Calculated properties

MgZr3Cu2NiAl2 (Amm2) by PET-OMat-S (machine-learned potential) (remark: without LO-TO splitting) => highest-frequency Γ mode without LO–TO splitting 334 cm⁻¹
Cu2 Sb2 Th1 (P-3m1) by HISS+SOC => cell volume per atom 23.7 Å³/atom
Nb1 Ni1 Pt2 (C2/m) by r²SCAN+rVV10 => density of electronic states g(E) within roughly 0.4 eV on either side of the Fermi level 0.914 states/eV per atom, spin polarisation in the vicinity of the Fermi level 26.24 %, largest atomic spin magnetic moment 0.392 μB
K3F2Cl (P-3m1) by MS1 => effective mass of electrons 0.55 m₀